hydroxylated wz-ZnO(0001) (5.6 μ-OH nm⁻²), Si atom (bonded to 3 H and Si) of intact adsorbed Si2H6, coverage 0.92 per nm² by HSE06 ΔSCF on r2SCAN+rVV10 geometries (remark: not checked against measurements; the slab has an unscreened polarization field; at best metastable, as a reacted form is lower; a bond of the surface opens) -> chemical shift ΔE_b of the silicon 2p3/2 binding energy relative to silicon bonded to 3 hydrogen atoms and to silicon in Si2H6 vapour -3.27 eV
single layer of MoS2, modified by S→Cl substitution at 1.4 per nm², recoil ejection of MoCl from the surface, kick along the outward normal to the group MoCl as a whole with ligands that it shared with its neighbours, which has 5 Mo-S and 2 Cl-Mo bonds to the surface and whose Mo lies 1.77 Å below the highest atom, 1.40 nm² cell at 0 K, one trajectory after a recoil of 15.32 eV by r2SCAN molecular dynamics -> local moment μ(MoCl) (within atomic spheres, t = 119.5 fs) 2.80 μ_B, local moment μ(MoCl) (within atomic spheres, t = 145.48 fs) 3.61 μ_B, local moment μ(MoCl) (within atomic spheres, t = 170.59 fs) 3.79 μ_B, local moment μ(MoCl) (within atomic spheres, t = 203.83 fs) 3.82 μ_B, local moment μ(MoCl) (within atomic spheres, t = 242.3 fs) 4.02 μ_B, local moment μ(MoCl) (within atomic spheres, t = 289.01 fs) 3.84 μ_B
InGaZnO4 in the amorphous phase, Ga atom (bonded to 4 O; 3.54 Å from the defect) at an O vacancy holding one H (charge -1; as H on metal; the missing O was bonded to 1 In and 2 Ga; nearest metals Ga at 1.7 Å, Ga at 1.8 Å, In at 2.4 Å, Zn at 2.8 Å and Zn at 3.2 Å) by HSE06 on r2SCAN geometries (remark: such values missed their lab check; a learned potential made the glass; metals trap two of the electrons, and in HSE06 such forms are almost never as stable as charge +1) -> quadrupole interaction constant C_Q of the ⁷¹Ga nucleus -8.2 MHz
monoclinic HfO2 in P21/c, Sc on Hf's site next to a vacancy of O, charge 0, spin 1/2, on the O site with 3 Hf at a mean 2.08 Å, about C1 symmetry, nucleus: Hf with 6 O at 2.03 to 2.22 Å, with the most spin by HSE (remark: hardly checked against measurements for such a metal; the orbital term is left out, and may be large; the isotropic part lacks core polarization) -> ¹⁷⁷Hf Fermi contact hyperfine interaction 175 MHz, axial part (A∥ − A_iso)/2 of the ¹⁷⁷Hf hyperfine tensor 13.5 MHz
a-InGaO (In:Ga = 1:2), O atom (bonded to 2 In and 2 Ga at 1.97 to 2.25 Å), defect-free, quenched sample 7 by HSE06 on r2SCAN geometries (remark: such values missed their lab check; a learned potential made the glass) -> ¹⁷O quadrupole coupling C_Q (eQV_zz/h) -2.20 MHz
SiHCl3* → SiHCl2* + Cl* on Nb-precovered, Si-terminated NbSi2(10-12) (16.9 Nb/nm²), 1.53 nm² cell by RPBE//rev-vdW-DF2 (remark: the surface itself rearranges; the layer rearranges into a lower form than its reference; an adsorbed state may be short-lived; it may split as it lands; counts from the reactant's rearranged layer; the layer is metastable; the path may rise further; only an estimate, as no saddle converged; a reactant or product has no intact minimum) -> transition-state energy relative to the adsorbed reactant 0.37 eV
O in-diffusion at Si-terminated tetragonal MoSi2(112), the most weakly bound atom of an adsorbed layer of 9.7 O atoms/nm² (8 per cell), with the others left on the surface, from its most stable site on the surface to that up to 2.15 Å deep by r2SCAN+rVV10 + harmonic transition-state theory on rescaled rev-vdW-DF2 geometries and vibrations (remark: not checked against measurements; the layer reconstructs the surface, and other reconstructions may be lower; metastable, as a structure with another adatom moved lies lower) -> log10 k (k in s⁻¹) at 200 °C -3.1, log10 k (k in s⁻¹) at 300 °C -0.3, log10 k (k in s⁻¹) at 400 °C 1.7
RuAl in #221, random substitution of ruthenium by zinc, 11.8 per 100 lattice sites, or 24% of the Ru sites by GGA-PBEsol -> N(E_F) 0.30 states/(eV atom)
Re in P63/mmc, Na migration by the vacancy mechanism, on Re's site, paired with a vacancy of Re by r²SCAN (remark: this method missed its lab check on differences between solutes) -> diffusion activation energy at the equilibrium vacancy concentration 4.39 eV, activation energy for diffusion with a frozen-in vacancy concentration 1.13 eV
4H-SiC in P63mc, As on Si's site next to Si on C's site, 4H polytype, charge 0, spin 1/2, on the hexagonal site of C and the quasi-cubic site of Si, about Cs symmetry, nucleus: C with 4 Si at 1.88 to 1.89 Å, 5.25 Å from the atom with the most spin by r2SCAN on HSE06 geometries (remark: this charge is never the stable one) -> spin-up minus spin-down electron count in the atom's Voronoi cell 0.003 electrons
rhombohedral Bi2Se3 in #166, La-on-Bi substitution by HSE -> d_NN(La–Se) at q = 0 2.96 Å, La off-site displacement, q = 0 0.01 Å
reaction RuCp2* → Ru(Cp)* + (Cp)* on Ru(10-15) precovered with 11.8 H per nm², 1.69 nm² cell by r2SCAN+rVV10//rev-vdW-DF2 (remark: the same calculation in rev-vdW-DF2 missed its lab check on clean surfaces' barriers) -> transition-state energy relative to the gas-phase reactant -2.43 eV